| formula | space group | functional | remark | alloy formation enthalpy from the Fm-3m parent compounds CsTlF3 and KTlF3 [meV atom⁻¹] |
|---|---|---|---|---|
| CsKTl2F6 | F-43m | GGA-PBE | doubtful: the cell and its end members may not have kept one structure | 1.408 |